Computed values

When a TaPtNiCu(100) slab (I-4m2, tetragonal) (t_film = 3.8 Å) is calculated with GAM (remark: doubtful: it includes the strain energy of another functional's geometry), the surface energy per unit area is 2.3 J/m2.
We ran HSE06 hybrid DFT on neutral Ti_Co in Ti2Co (I4/mcm, tetragonal) (cobalt-rich, 24 atoms/cell) (remark: doubtful: it includes the strain energy of another functional's geometry) and found that its formation energy E_f is 1.8 eV.
When neutral As_i in TiNbCAs (P63mc, hexagonal) (cell size N_atoms = 32) is calculated with r2SCAN meta-GGA, the electronic DOS in a window of about ±0.4 eV centered on the Fermi energy is 0.335 states/eV per atom.
When a (111)-oriented surface of Cs2WBr6 (cesium hexabromotungstate(IV)) (Fm-3m, cubic) (t_film = 6.1 Å) is calculated with LDA+SOC, the E_vac − E_F is 4.3 eV.
We ran DFT (PBEsol) on a LaCoGe3(100) slab (I4mm, tetragonal) (t_film = 4.3 Å) and found that its electronic DOS in a window of about ±0.2 eV centered on the Fermi energy is 0.974 states/eV per atom.
When OsRuAl4 (Pmc21, orthorhombic) is calculated with PBEsol+DMFT, the largest long-lived d-shell local moment in the paramagnetic state is 0.095 μB, the max. d-shell μ_inst is 1.391 μB and the quasiparticle mass enhancement 1/Z is 1.053.
We ran HSE06 hybrid DFT on ZrMnPt2 (I4/mmm, tetragonal) and found that its theoretical electronic band gap is 0.0 eV.
When neutral Mo_Nb (site 2 of 2) in ZrNb2MoS8 (P3m1, trigonal) (cell size N_atoms = 36) is calculated with r2SCAN+rVV10, the average outward displacement of the defect's nearest neighbors is -0.051 angstrom and the largest host-atom relaxation distance is 0.051 angstrom.
When the (110) surface of FeNi5 (Pmmm) (8.0 Å film) is calculated with DFT (PBEsol), the electronic DOS in a window of about ±0.2 eV centered on the Fermi energy is 1.248 states/eV per atom, the spin polarisation of the electronic states near the Fermi level is -77.43 % and the max. atomic spin moment m_s is 2.864 μB.
When a Sr3Zn2Sn2(010) slab (Immm, orthorhombic) (t_film = 12.0 Å) is calculated with DFT (PBEsol) (remark: doubtful), the electronic DOS in a window of about ±0.2 eV centered on the Fermi energy is 0.724 states/eV per atom.
When a neutral vanadium-on-germanium antisite defect in Sc2V2Ge2N (I4/mmm, tetragonal) (35-atom simulation cell, with respect to the elemental phases) is calculated with r2SCAN meta-GGA (remark: doubtful), the formation energy E_f is 2.1 eV.
We ran r2SCAN meta-GGA on Cd8S5SeTe2 (Pmm2, orthorhombic) (remark: doubtful) and found that its harmonic average of the effective mass of holes over crystal directions is 0.304 m_0.
We ran GAM on Cu_Si (10-fold site) in Ta5Si3 (pentatantalum trisilicide) (Fmmm, orthorhombic) (site fraction 1/12) (remark: doubtful: it includes the strain energy of another functional's geometry) and found that its substitution energy is 2.6 eV.
We ran r2SCAN+rVV10 on neutral Se_Ga (site 4 of 4) in ordered GaSe0.75S0.25 (C2/m, monoclinic) (cell size N_atoms = 32) and found that its net spin magnetic moment per cell is 1 μB and its max. atomic spin moment m_s is 0.379 μB.
We ran r2SCAN+rVV10 on the (001) surface of Ni2AuCu8 (C2/m) (5.5 Å film) and found that its electronic DOS in a window of about ±0.2 eV centered on the Fermi energy is 0.491 states/eV per atom.
We ran vdW-DF3-opt1 on Na2LiMoO3F3 (R3, rhombohedral) (remark: doubtful: the cell and its end members may not have kept one structure) and found that its energy of mixing ΔE_mix (reference states: Na3MoO3F3 and Li3MoO3F3, both in space group R3) is 8.495 meV per atom.